Computed values

amorphous InGaZnO₄, Zn atom (bonded to 4 O; 3.80 Å from the defect) at an O vacancy (charge 0; the missing O was bonded to 2 Ga and 1 Zn; nearest metals Ga at 1.6 Å, Ga at 1.6 Å, Zn at 2.0 Å, Zn at 3.8 Å and In at 3.8 Å) by HSE06 on r2SCAN geometries (remark: such values missed their lab check; a learned potential made the glass) => QCC C_Q for Zn-67 -25.3 MHz
a-Ga-Zn-O (cation ratio Ga:Zn = 1:5), Zn atom (bonded to 3 O at 1.84 to 1.92 Å), defect-free quenched configuration #2 by HSE06 on r2SCAN geometries (remark: such values missed their lab check; a learned potential made the glass) => QCC C_Q for Zn-67 52.7 MHz
amorphous phase of In-Ga-Zn-O with 3:1:2 cation stoichiometry, Zn atom (bonded to 3 O at 1.86 to 1.96 Å), defect-free quenched configuration #7 by HSE06 on r2SCAN geometries (remark: such values missed their lab check; a learned potential made the glass) => QCC C_Q for Zn-67 48.3 MHz
amorphous phase of In-Ga-Zn-O with 2:1:1 cation stoichiometry, Zn atom (bonded to 4 O; 2.42 Å from the defect) at interstitial H (charge -1; as H on metal; nearest metals In at 1.8 Å, In at 2.3 Å, Zn at 2.4 Å, Zn at 3.0 Å and Zn at 3.1 Å) by LAK on r2SCAN geometries (remark: such values missed their lab check; a learned potential made the glass; usually not the lowest form at this charge) => QCC C_Q for Zn-67 17.9 MHz
amorphous phase of In-Ga-Zn-O with 1:3:6 cation stoichiometry, Zn atom (bonded to 4 O at 1.91 to 2.11 Å), defect-free quenched configuration #2 by HSE06 on r2SCAN geometries (remark: such values missed their lab check; a learned potential made the glass; the sign means little, as η is near 1) => QCC C_Q for Zn-67 -18.9 MHz
amorphous Ga-Zn oxide (Ga:Zn = 1:2), Zn atom (bonded to 5 O at 1.90 to 2.40 Å), defect-free, quenched sample 1 by r2SCAN with semicore states (remark: such values missed their lab check; a learned potential made the glass) => QCC C_Q for Zn-67 -23.0 MHz
amorphous phase of In-Ga-Zn-O with 1:1:4 cation stoichiometry, Zn atom (bonded to 4 O; 3.80 Å from the defect) at an O vacancy (charge 0; the missing O was bonded to 4 Zn; nearest metals Zn at 1.7 Å, Zn at 1.9 Å, Zn at 1.9 Å, Zn at 3.0 Å and In at 3.4 Å) by LAK on r2SCAN geometries (remark: such values missed their lab check; a learned potential made the glass) => QCC C_Q for Zn-67 -22.4 MHz
amorphous In-Ga-Zn oxide (In:Ga:Zn = 4:2:3), Zn atom (bonded to 4 O; 3.51 Å from the defect) at interstitial H (charge -1; as a hydroxyl; nearest metals Ga at 2.3 Å, Zn at 2.5 Å, Zn at 2.5 Å, Zn at 2.5 Å and Ga at 2.6 Å) by HSE06 on r2SCAN geometries (remark: such values missed their lab check; a learned potential made the glass; it may ionize in a larger cell; metals trap two of the electrons, and in HSE06 such forms are almost never as stable as charge +1) => QCC C_Q for Zn-67 -28.4 MHz
amorphous In-Zn oxide (In:Zn = 1:5), Zn atom (bonded to 4 O; 3.53 Å from the defect) at interstitial H (charge +1; as a hydroxyl; nearest metals Zn at 2.4 Å, In at 2.8 Å, Zn at 2.8 Å, Zn at 2.8 Å and In at 2.9 Å) by HSE06 on r2SCAN geometries (remark: such values missed their lab check; a learned potential made the glass; includes a lasting rearrangement of the glass) => QCC C_Q for Zn-67 30.3 MHz
a-In-Zn-O (cation ratio In:Zn = 1:3), Zn atom (bonded to 4 O at 1.96 to 2.10 Å) (the higher in coupling of 2 such), defect-free quenched configuration #4 by r2SCAN with semicore states (remark: such values missed their lab check; a learned potential made the glass; the sign means little, as η is near 1) => QCC C_Q for Zn-67 18.4 MHz